First-principles data

compound  space group  functional  E_surf [J/m2]
Bi2Ag3Cs2(0001) surface  #166  r2SCAN  0.02